Crystal & System & Functional & Remark & Ga 2p3/2 binding energy shift relative to the substrate peak [eV] & Ga 2p3/2 CLS in the initial-state approximation, relative to the substrate peak [eV] & ΔBE_final(Ga 2p3/2) vs. substrate peak [eV] \\
\hline
clean β-Ga$_{2}$O$_{3}$(010) surface & surface Ga atom (bonded to 3 O, and to Cl of the adsorbate; 0.2 Å below the adsorbate-free surface's top heavy atom) beside reacted AlMe2Cl (split into CH3AlCl (on Ga and O) and CH3 (on Ga)), coverage 0.73 per nm² & r²SCAN ΔSCF on r²SCAN+rVV10 geometries & its lab check passed, but had no case like this; the surface is metastable, as it has a lower form; other products may be lower & 0.14 & 0.22 & -0.08 \\